Computed values

B2 nickel monoaluminide (Pm$\bar{3}$m), (110) slab / RPBE / energy of hydrogen adsorption with the revised Perdew–Burke–Ernzerhof (RPBE) functional: -0.16 eV / ΔE$_{ads}$(CO) at the RPBE level: -0.85 eV / ΔE_H* − ΔE_CO* from RPBE: 0.70 eV
orthorhombic NiGe$_2$ (nickel digermanide) (Cmce), (110) slab / RPBE / energy of hydrogen adsorption with the revised Perdew–Burke–Ernzerhof (RPBE) functional: 0.17 eV / ΔE$_{ads}$(CO) at the RPBE level: -1.03 eV / ΔE_H* − ΔE_CO* from RPBE: 1.20 eV
tetragonal Mg$_4$Rh$_3$PtGa (I4mm), (001) slab / RPBE / energy of hydrogen adsorption with the revised Perdew–Burke–Ernzerhof (RPBE) functional: -0.15 eV / ΔE$_{ads}$(CO) at the RPBE level: -0.32 eV / ΔE_H* − ΔE_CO* from RPBE: 0.16 eV
Ca3Mg4Si4 (Immm), (100) surface / RPBE / energy of hydrogen adsorption with the revised Perdew–Burke–Ernzerhof (RPBE) functional: -0.21 eV
Th2GaAs (P4/mmm), (001) surface / RPBE / energy of hydrogen adsorption with the revised Perdew–Burke–Ernzerhof (RPBE) functional: -0.41 eV / energy of oxygen adsorption with the revised Perdew–Burke–Ernzerhof (RPBE) functional: -1.98 eV / RPBE adsorption energy difference E$_{ads}$(H) − E$_{ads}$(O): 1.57 eV
tetragonal ErRhIn$_5$ (P4/mmm), (001) slab / RPBE / energy of hydrogen adsorption with the revised Perdew–Burke–Ernzerhof (RPBE) functional: 0.08 eV / ΔE$_{ads}$(CH$_3$) at the RPBE level: 0.71 eV / ΔE_H* − ΔE_CH$_3$* from RPBE: -0.63 eV
tetragonal ErGe₂Ni₂(103) surface (I4/mmm, tetragonal) / RPBE / energy of hydrogen adsorption with the revised Perdew–Burke–Ernzerhof (RPBE) functional: 0.14 eV / ΔE$_{ads}$(CH$_3$) at the RPBE level: 0.86 eV / ΔE_H* − ΔE_CH$_3$* from RPBE: -0.71 eV
monoclinic Pd$_5$As (C2/m), (001) slab / RPBE / energy of hydrogen adsorption with the revised Perdew–Burke–Ernzerhof (RPBE) functional: -0.31 eV / ΔE$_{ads}$(CO) at the RPBE level: -1.39 eV / ΔE_H* − ΔE_CO* from RPBE: 1.08 eV
rhombohedral NpAs (neptunium monoarsenide) (R$\bar{3}$m), (01$\bar{1}$2) slab / RPBE / energy of hydrogen adsorption with the revised Perdew–Burke–Ernzerhof (RPBE) functional: 0.88 eV / ΔE$_{ads}$(CO) at the RPBE level: -0.55 eV / ΔE_H* − ΔE_CO* from RPBE: 1.44 eV
monoclinic NiCuZn (P2/m), (001) slab / RPBE / energy of hydrogen adsorption with the revised Perdew–Burke–Ernzerhof (RPBE) functional: -0.42 eV
orthorhombic ErNiSi$_3$ (Cmmm), (131) slab / RPBE / energy of hydrogen adsorption with the revised Perdew–Burke–Ernzerhof (RPBE) functional: -0.06 eV / ΔE$_{ads}$(CH$_3$) at the RPBE level: 0.46 eV / ΔE_H* − ΔE_CH$_3$* from RPBE: -0.52 eV
NdNiSn (Pnma), (101) surface / RPBE / energy of hydrogen adsorption with the revised Perdew–Burke–Ernzerhof (RPBE) functional: -0.68 eV / ΔE$_{ads}$(CH$_3$) at the RPBE level: 0.38 eV / ΔE_H* − ΔE_CH$_3$* from RPBE: -1.06 eV
trigonal Co$_2$Ni$_3$Al$_4$ (P$\bar{3}$1m), (10$\bar{1}$0) slab / RPBE / energy of hydrogen adsorption with the revised Perdew–Burke–Ernzerhof (RPBE) functional: -0.38 eV / ΔE$_{ads}$(CH$_3$) at the RPBE level: 0.97 eV / ΔE_H* − ΔE_CH$_3$* from RPBE: -1.36 eV
antiperovskite Tb$_3$TlC, (100) slab / RPBE / energy of hydrogen adsorption with the revised Perdew–Burke–Ernzerhof (RPBE) functional: -0.76 eV / energy of nitrogen adsorption with the revised Perdew–Burke–Ernzerhof (RPBE) functional: -1.49 eV / RPBE adsorption energy difference E$_{ads}$(H) − E$_{ads}$(N): 0.73 eV
monoclinic RhTe$_4$ (P2$_1$/c), (100) slab / RPBE / energy of hydrogen adsorption with the revised Perdew–Burke–Ernzerhof (RPBE) functional: 0.21 eV / ΔE$_{ads}$(CO) at the RPBE level: -0.02 eV / ΔE_H* − ΔE_CO* from RPBE: 0.23 eV
monoclinic BaLa$_3$Pr$_2$Ni$_6$ (P2$_1$/m), (001) slab / RPBE / energy of hydrogen adsorption with the revised Perdew–Burke–Ernzerhof (RPBE) functional: -0.54 eV
MgNi4P2 (P42/mnm), (211) surface / RPBE / energy of hydrogen adsorption with the revised Perdew–Burke–Ernzerhof (RPBE) functional: -0.44 eV / ΔE$_{ads}$(CH$_3$) at the RPBE level: 0.42 eV / ΔE_H* − ΔE_CH$_3$* from RPBE: -0.86 eV
tetragonal LaCu$_2$Sn$_2$ (P4/nmm), (112) slab / RPBE / energy of hydrogen adsorption with the revised Perdew–Burke–Ernzerhof (RPBE) functional: -0.39 eV
tetragonal TbW$_2$Si$_2$C (P4/mmm), (001) slab / RPBE / energy of hydrogen adsorption with the revised Perdew–Burke–Ernzerhof (RPBE) functional: -0.38 eV / energy of nitrogen adsorption with the revised Perdew–Burke–Ernzerhof (RPBE) functional: -0.70 eV / RPBE adsorption energy difference E$_{ads}$(H) − E$_{ads}$(N): 0.32 eV
W2CoB2 (Immm), (211) surface / RPBE / energy of hydrogen adsorption with the revised Perdew–Burke–Ernzerhof (RPBE) functional: -0.61 eV / energy of sulfur adsorption with the revised Perdew–Burke–Ernzerhof (RPBE) functional: -2.20 eV / RPBE adsorption energy difference E$_{ads}$(H) − E$_{ads}$(S): 1.59 eV
cubic Cu$_4$CdIn (F$\bar{4}$3m), (100) slab / RPBE / energy of hydrogen adsorption with the revised Perdew–Burke–Ernzerhof (RPBE) functional: -0.09 eV / ΔE$_{ads}$(CH$_3$) at the RPBE level: 1.00 eV / ΔE_H* − ΔE_CH$_3$* from RPBE: -1.09 eV
Ni2Pd2Bi3Sb (P-6m2), (11-20) surface / RPBE / energy of hydrogen adsorption with the revised Perdew–Burke–Ernzerhof (RPBE) functional: -0.15 eV / energy of oxygen adsorption with the revised Perdew–Burke–Ernzerhof (RPBE) functional: 0.83 eV / RPBE adsorption energy difference E$_{ads}$(H) − E$_{ads}$(O): -0.99 eV
tetragonal ThCuAs$_2$ (P4/nmm), (102) slab / RPBE / energy of hydrogen adsorption with the revised Perdew–Burke–Ernzerhof (RPBE) functional: -0.91 eV / energy of nitrogen adsorption with the revised Perdew–Burke–Ernzerhof (RPBE) functional: -1.78 eV / RPBE adsorption energy difference E$_{ads}$(H) − E$_{ads}$(N): 0.87 eV
tetragonal LaCo$_2$As$_2$ (I4/mmm), (001) slab / RPBE / energy of hydrogen adsorption with the revised Perdew–Burke–Ernzerhof (RPBE) functional: -0.30 eV / energy of nitrogen adsorption with the revised Perdew–Burke–Ernzerhof (RPBE) functional: -0.03 eV / RPBE adsorption energy difference E$_{ads}$(H) − E$_{ads}$(N): -0.26 eV